{"compound": "Ge substituting for one Si atom at a depth of 4.4 Å in Si-terminated tetragonal MoSi2(112)", "method": "RPBE on rescaled rev-vdW-DF2 geometries", "remark": "the same calculation in rev-vdW-DF2 missed its lab check on pure metals", "ΔE_sub (Ge from Ge(s), Si to Si(s)) [eV]": 0.66}
{"compound": "polar orthorhombic (Pca21) Hf0.5Zr0.5O2 with Ba on 3.12% of the cation sites and compensating vacancies on 1.56% of the O sites", "system": "(111) film at +3% biaxial strain, one quasi-random Zr16Hf15BaO63 cell", "method": "LDA", "remark": "not checked against measurements", "mean static relative permittivity at constant strain": 27.3, "out-of-plane static dielectric constant at fixed strain": 25.3, "orientationally averaged ε∞": 5.29, "low-frequency dielectric constant along [100], the long axis, at constant strain": 22.8, "static dielectric constant along b at fixed strain": 29.0, "low-frequency dielectric constant along [001], the polar axis, at constant strain": 30.2}
{"compound": "conversion of the ring species cyclo[C(CC)CCH(O)CHCHCH]* to cyclo[C(CC)CCH(O)CCHCH]* with release of H* onto Mo(111)", "method": "harmonic transition-state theory on RPBE//rev-vdW-DF2", "log10 of the rate constant of the forward reaction in s⁻¹ at 200 °C": -1.9, "log10 of the rate constant of the forward reaction in s⁻¹ at 300 °C": 0.8, "log10 of the rate constant of the forward reaction in s⁻¹ at 400 °C": 2.7, "log10 of the reverse rate constant in s⁻¹ at 300 °C, per site at unit coverages": 3.7}
{"compound": "(-111)-oriented monoclinic HfO2 after surface hydroxylation (2.3 × 10¹⁴ terminal and 2.3 × 10¹⁴ bridging OH groups/cm²)", "system": "C atom (in C9H17HfN2O3; bonded to 3 H and N; one of 3 alike) of the adsorbed product of the step O-Hf(C5H5)(NMe2)2* + O3 → O-Hf(C5H5)(NMe2)(NMeCH2-OOOH)* (earlier: HfCp(NMe2)3 binds at O-H and loses NMe2 as HNMe2), surface coverage 0.76 nm⁻²", "method": "HSE06 ΔSCF on r²SCAN+rVV10 geometries", "remark": "its lab check passed, but had no case like this; the product may have lower forms", "C 1s BE (vs. E_vac of the adsorbate-free surface, one-point calibration to experiment) [eV]": 290.29}
{"compound": "InGaZnO4 (amorphous)", "system": "O atom (bonded to 2 Ga and 1 Zn; 2.81 Å from the defect) at an O vacancy holding one H (charge -1; as H on metal; the missing O was bonded to 1 In, 2 Ga and 1 Zn; nearest metals Ga at 2.0 Å, Zn at 2.0 Å, Ga at 2.2 Å, In at 2.4 Å and Zn at 3.3 Å)", "method": "r2SCAN", "remark": "not checked against measurements; a learned potential made the glass; it may ionize in a larger cell; metals trap two of the electrons, and in HSE06 such forms are almost never as stable as charge +1; without the cell's charged background, about 0.2 eV higher per unit of positive charge; with the core hole its sign may differ", "O 1s BE shift (initial state only) vs. mean O BE of the defect-free film [eV]": 0.40, "change in the atom's initial-state O 1s binding energy on introducing the defect [eV]": -0.07}
{"compound": "TaC(001)/monoclinic HfO2(001)/TaC(001)", "system": "C atom (bonded to 5 Ta at 2.16 to 2.31 Å; in the electrode's outer plane) in a stack", "method": "r²SCAN ΔSCF", "remark": "atoms' shifts narrowly missed their lab check; one small model of the interface", "C 1s BE (vs. EF, calibrated to one measured line) [eV]": 282.35, "C 1s core-level shift relative to the mean binding energy inside the electrode [eV]": -0.65}
{"compound": "α-cristobalite SiO2(101) surface with 4.9 single silanol groups per nm²", "system": "surface O atom (bonded to Si, and to Si of the adsorbate; level with the adsorbate-free surface's top heavy atom) beside the adsorbed product of the step O-H* + SiMe2(NMe2)2 → O-SiMe2(NMe2)* + HNMe2, surface coverage 0.61 nm⁻²", "method": "PBEsol ΔSCF on r²SCAN+rVV10 geometries", "remark": "its lab check passed, but had no case like this; the product may have lower forms", "O 1s BE (vs. E_vac of the adsorbate-free surface, one-point calibration to experiment) [eV]": 537.68, "O 1s core-level shift with respect to the substrate line [eV]": -0.26}
{"compound": "HCOOH adsorbed on 4H-SiC(0001), with one H on each top Si atom", "system": "coverage 1.02 per nm², intact", "method": "HSE06-D3//r²SCAN+rVV10", "remark": "not checked against measurements", "Ead (negative values indicate attraction to the surface) [eV]": -0.21}
{"compound": "the gas-phase dissociative electron attachment e⁻ + CF3CH=CHF → CF3⁻ + CHF=CH", "system": "parent molecule: (E)-1,3,3,3-tetrafluoropropene", "method": "r²SCAN-D4//ωB97X-D3(BJ)", "remark": "not checked against measurements", "thermodynamic energy threshold E_thr at 0 K [eV]": 2.92}
{"compound": "hydroxylated (-111) surface of monoclinic ZrO2 with 4.5 bridging OH groups per nm²", "system": "surface O atom (bonded to 3 Zr, and to Zr of the adsorbate; 1.0 Å below the adsorbate-free surface's top heavy atom) beside the adsorbed product of the step O-Zr(NEtMe)3* + H2O → O-Zr(NEtMe)2(OH)* + HNEtMe (earlier: Zr(NEtMe)4 binds at O-H and loses NEtMe as HNEtMe), surface coverage 0.75 nm⁻²", "method": "HSE06 ΔSCF on r²SCAN+rVV10 geometries", "remark": "its lab check passed, but had no case like this; the product may have lower forms", "O 1s BE (vs. E_vac of the adsorbate-free surface, one-point calibration to experiment) [eV]": 534.60, "O 1s core-level shift with respect to the substrate line [eV]": -0.03}
{"compound": "TiN(100) (clean surface)", "system": "reaction WF6 → WF5* + F* at a full inhibitor layer of acetic acid (bound by AcOH → C2H3O2* + ½ H2; 5.6 per nm²), supercell area 1.78 nm², p_gas = 10 Pa", "method": "transition-state theory on optB88-vdW//r²SCAN+rVV10", "remark": "not checked against measurements; from a constrained structure, not a true saddle; other bonds change too; the inhibitors move aside, over an unknown barrier; with estimated vibrations", "base-10 logarithm of the reverse rate coefficient in s⁻¹ at 400 °C": 7.5}
{"compound": "rutile cell of 8 TiO2 formula units with substitution of 1 La for Ti and 1 Cl for O", "system": "most stable arrangement identified, unstressed, Imm2 (No. 44)", "method": "HSE06 on r²SCAN+rVV10 geometries", "remark": "not checked against measurements", "calculated bandgap energy [eV]": 4.0}
{"compound": "gaseous ZnMe(OEt)", "system": "name: ethoxo(methyl)zinc", "method": "ωB97M-V//ωB97X-D3(BJ)", "O 2p weight in the hole orbital created by vertical ionization [%]": 74, "H 1s weight in the hole orbital created by vertical ionization [%]": 16, "C 2p weight in the hole orbital created by vertical ionization [%]": 5, "√⟨r²⟩ of the orbital emptied upon vertical ionization [angstrom]": 1.4}
{"compound": "Ga2O3 (amorphous)", "system": "O atom (of those within 4 Å) whose 1s level changes most at an O vacancy (charge 0)", "method": "LAK on r²SCAN geometries", "remark": "such values missed their lab check; a learned potential made the glass; some sites include a lasting rearrangement of the glass", "mean magnitude of the ¹⁷O quadrupolar coupling constant C_Q over 17 sites [MHz]": 5.05, "minimum absolute nuclear quadrupole coupling constant C_Q of oxygen-17 among 17 sites [MHz]": 3.27, "max abs(C_Q) of ¹⁷O over 17 sites [MHz]": 6.92, "1σ scatter of absolute ¹⁷O C_Q values over 17 sites [MHz]": 0.96, "size of the quadrupole coupling C_Q of ¹⁷O (mean over the 12 sites where it's bonded to 3 Ga) [MHz]": 5.52, "size of the quadrupole coupling C_Q of ¹⁷O (mean over the 3 sites where it's bonded to 4 Ga) [MHz]": 3.54}
{"compound": "gas-phase reaction SiH2(NEt2)2 → SiH(NEt2) + HNEt2", "method": "transition-state theory on ωB97M(2)//PBE0-D3(BJ)", "remark": "not checked against measurements", "log10(k∞/s⁻¹) at 200 °C": -18.5, "log10(k∞/s⁻¹) at 300 °C": -13.0, "log10(k∞/s⁻¹) at 400 °C": -9.1}
{"compound": "gas-phase reaction Fe(triaz)2 → Fe(triaz) + triaz", "system": "triaz: 1,3-diisopropyltriazenido", "method": "a collision-limit estimate on PBE0-D3(BJ)", "remark": "not checked against measurements; a ground state's spin is unsure", "maximum possible log10 k∞ at 200 °C, k∞ in s⁻¹": -25.0, "maximum possible log10 k∞ at 300 °C, k∞ in s⁻¹": -17.1, "maximum possible log10 k∞ at 400 °C, k∞ in s⁻¹": -11.6}
{"compound": "Ti-doped polar orthorhombic ZrO2 (Pca2₁) with Ti on 12.5% of cation sites", "system": "fully relaxed, single Zr28Ti4O64 SQS", "method": "LDA", "remark": "not checked against measurements", "orientationally averaged ε∞": 5.78}
{"compound": "the gas-phase dissociation CrO2(OH)⁻ → CrO2⁻ + OH", "method": "ωB97M-V//ωB97X-D3(BJ)", "remark": "not checked against measurements; unsure, as CCSD(T) disagrees; the double hybrid and the other functionals disagree", "dissociation energy at 0 K [eV]": 4.14}
{"compound": "diamond cubic Si", "space_group": "Fd-3m", "system": "Al on Si's site next to a vacancy of Si, charge 0, spin 1/2, about C2h symmetry, nucleus: Si with 4 Si at 2.35 to 2.36 Å, 3.96 Å from the atom with the most spin, mean of 4 alike", "method": "HSE06", "remark": "sensitive to the k-mesh", "spin-up minus spin-down electron count in the atom's Voronoi cell [electrons]": 0.020, "site-projected net spin of s character (PAW sphere) [electrons]": 0.001, "spin-up minus spin-down p occupation in the atom's PAW sphere [electrons]": 0.009}
{"compound": "aluminium antimonide (AlSb)", "space_group": "F-43m, #216", "system": "Zn substituting for Al, charge state -1, free-carrier scattering neglected", "method": "PBEsol (partly with r²SCAN force constants) + T-matrix and Boltzmann transport", "remark": "the same calculation in r2SCAN missed its lab check on dopants that give free carriers; the defect's scattering is probably a little low", "κph (T = 300 K, n_def = 1 × 10¹⁷ cm⁻³) [W/m-K]": 40.8, "lattice component of the thermal conductivity at 300 K with 1 × 10¹⁸ defects per cm³ [W/m-K]": 40.6, "lattice thermal conductivity (LTC) with 1 × 10^19 defects/cm^3 at T = 300 K [W/m-K]": 39.1, "phonon thermal conductivity at 300 K and a defect density of 1 × 10²⁰ cm⁻³ [W/m-K]": 30.8, "κ_lat(300 K) at a defect concentration of 1×10²¹ cm⁻³ [W/m-K]": 16.3}
{"compound": "free-standing graphene with a divacancy whose 4 rim atoms are replaced by N", "system": "in a periodic sheet of 70 atoms", "method": "r²SCAN+rVV10", "total magnetic moment [μB]": 0.00, "radius of the widest straight channel through the sheet (to the nuclei) [Å]": 1.91, "out-of-plane buckling [Å]": 0.31, "largest displacement of an atom as the defect relaxes [Å]": 0.17}
{"compound": "H-loss channel forming WF3⁻ in DEA to gaseous WHF3", "method": "PBE0-D3(BJ)//ωB97X-D3(BJ)", "remark": "not checked against measurements", "thermodynamic energy threshold E_thr at 0 K [eV]": 1.66}
{"compound": "wurtzite gallium mononitride", "space_group": "P63mc, #186", "system": "As in an interstitial position", "method": "HSE06", "remark": "a lower state may be missing; a further charge may be stable; this method missed its lab check", "maximum stable charge state, q_max [e]": 3, "lowest charge state that is stable [e]": -1}
{"compound": "the gas-phase dissociative ionization e⁻ + TeOBr → TeO + Br⁺ + 2 e⁻", "method": "ωB97M-V//ωB97X-D3(BJ)", "remark": "not checked against measurements", "thermodynamic energy threshold E_thr at 0 K [eV]": 13.67}